Computed values

With DFT-PBEsol, we obtain for W self-diffusion along the Σ9 (114)[1-10] symmetric tilt grain boundary in bcc W (remark: the same calculation in r2SCAN missed its lab check) an Em of the W vacancy along [1-10] of 1.81 eV, an Em of the W vacancy along [22-1] of 1.81 eV, an activation energy for W self-interstitial migration along [1-10] of 0.60 eV and an activation energy for W self-interstitial migration along [22-1] of 1.28 eV.